{"compound": "Fe2 Ga2 S5", "space_group": "P6₃/mmc, #194", "system": "two-dimensional structure, 1L", "method": "DFT (r2SCAN)", "remark": "not the ground state; doubtful: the cells may differ in a second way, such as a distortion that only some of them made, so their differences needn't come from the stated change", "density of states within about 0.2 eV of the Fermi level [states/eV per atom]": 0.502}
{"compound": "Ag3In5Sn", "space_group": "Cm", "method": "DFT (PBEsol)", "density of states within about 0.4 eV of the Fermi level [states/eV per atom]": 0.392}
{"compound": "B1 C2 Fe3 Sc6 Zn3", "space_group": "C2/m, #12", "method": "hybrid DFT (HSE06)", "calculated band gap [eV]": 0.00}
{"compound": "C2 In2 V1 Zr3", "space_group": "P3m1, #156", "system": "substitutional P on the C site (next to 3 V and 3 Zr), site fraction 1/8", "method": "DFT (PBEsol)", "substitution energy [eV]": -0.42}
{"compound": "Ge4 V1 W1(110)", "space_group": "P4/mmm, #123", "system": "film thickness 6.9 Å", "method": "DFT (r2SCAN)", "net moment [μB per atom]": 0.36}
{"compound": "Mn3 O6 W1", "space_group": "R3, #146", "system": "substitutional Fe on the Mn site (site 2 of 3), site fraction 1/12", "method": "PBEsol+DMFT", "largest lasting moment of a d shell in the paramagnet [μB]": 4.823, "largest instantaneous moment of a d shell [μB]": 4.841}
{"compound": "Ge3 Mo5 Si3 Ti5", "space_group": "Cm, #8", "system": "substitutional Zr on the Ti site (next to 2 Ge, 2 Mo, 3 Si and 4 Ti), site fraction 1/10", "method": "DFT (PBEsol)", "substitution energy [eV]": 0.10}
{"compound": "Fe6 Ga1 V1", "space_group": "P4/mmm, #123", "system": "substitutional Zn on the Ga site, site fraction 1/4", "method": "DFT (r2SCAN)", "remark": "doubtful", "substitution energy [eV]": 0.44}